DFT results

| Crystal | System | Functional | Remark | Result |
|---|---|---|---|---|
| H/Si(100)-(2×1) at 1 ML coverage (one H on each dimerized Si) | band of the antisymmetric C-H stretch of CH3 bonded to C (2 modes per cell) at the reacting site after the step Si-H* + Si(nPr)(OMe)3 → Si-Si(nPr)(OMe)2* + MeOH, 1.2 nm² cell | rev-vdW-DF2 | the product may have lower forms | harmonic wavenumber (intensity-weighted mean) 2998 cm-1 |
| α-cristobalite SiO$_{2}$(101) surface with 4.9 single silanol groups per nm² | band of the Si-O stretch of OH bonded to Si (mixed with the motion of the slab's own bonds; one mode per cell) at the reacting site before the step O-SiH2I* + H2O → O-SiH2(OH)* + HI (earlier: SiH2I2 binds at O-H and loses I as HI), 1.6 nm² cell | PBEsol | such values missed their lab check in r2SCAN+rVV10 | harmonic wavenumber 924 cm-1 |